the Ti4Al2Sb(001) surface [P4/nmm] was studied in r2SCAN meta-GGA, where its work function equals 3.51 eV. Pt2Sb3 [R-3] was studied in r2SCAN meta-GGA, where its total magnetic moment per atom equals 0.00 μB/atom. Be2TeSe [Pna2_1] was studied in r2SCAN+rVV10, where its density ρ equals 4.75 g cm⁻³, its E_compound − E_competing phases equals 32 meV/atom and its cohesive energy of the solid equals 3.92 eV per atom. Within GGA-PBEsol, the (0001) surface of YHf2ZrN4 [R-3m] is found to have a surface formation energy of 2.44 J/m². The (131) surface of TaVMo4 [Cmmm] was studied in r2SCAN meta-GGA, where its surface formation energy equals 3.01 J/m². Within r2SCAN meta-GGA, AlRhO3 [R3c] is found to have a density ρ of 6.18 g cm⁻³ and a cohesive energy of the solid of 5.59 eV per atom. Within r2SCAN meta-GGA, alpha-K3NiO2 (remark: the magnetic order is undecided) is found to have a highest magnetic moment on any atom of 0.81 Bohr magnetons, a magnetization of 0.09 T and an energy of the lowest non-ferromagnetic order relative to the ferromagnetic state of 0.0 meV per magnetic atom. BiAsO4 [I41/a] was studied in r2SCAN meta-GGA, where its shear modulus equals 43 GPa and its modulus of elasticity in tension equals 117 GPa. Within r2SCAN+rVV10, Ga3AsSe3 [Pc] is found to have a volume of 24.1 Å³ per atom. the Na3Ca12Bi4Se3Br9(210) surface [Pm-3n] was studied in r2SCAN meta-GGA (remark: may be polar), where its surface formation energy equals 0.47 J/m². Within r2SCAN+rVV10, T2-MgAl2C2 [P-3m1] is found to have an enthalpy of formation of -0.20 eV per atom. Within HSE06+D3, CsBeSbSiTe2 [P222_1] is found to have a calculated band gap of 1.13 eV. Within evGW0, MgZnS2 [Pna21] is found to have a calculated band gap of 4.86 eV. the Zr5Pt2In4(100) surface [Pnnm] was studied in r2SCAN meta-GGA, where its work function equals 3.80 eV. Within DD-r2SCANH with spin-orbit coupling, LiAg3Ta4O12 [R3c] is found to have a calculated band gap of 4.12 eV. KDySe2 [R-3m] was studied in r2SCAN+rVV10, where its enthalpy of formation equals -2.06 eV per atom.